| Crystal | System | Theory | Remark | a_iso(²⁷Al) [MHz] | ²⁷Al dipolar hyperfine coupling b (A∥ = a_iso + 2b) [MHz] |
|---|---|---|---|---|---|
| aluminum nitride | N_i–Ga_Al, charge +2, spin 1/2, about C1 symmetry, nucleus: Al with 5 N at 1.85 to 2.27 Å, 1.94 Å from the atom with the most spin | PBEsol on HSE06 geometries | the isotropic part lacks core polarization | 9.13 | 3.55 |
| alpha-alumina | Pt_i, charge +1, spin 1/2, about C1 symmetry, nucleus: Al with 6 O at 1.84 to 2.01 Å, 4.0 Å from the atom with the most spin | r²SCAN on HSE06 geometries | the isotropic part lacks core polarization | 13.6 | 1.43 |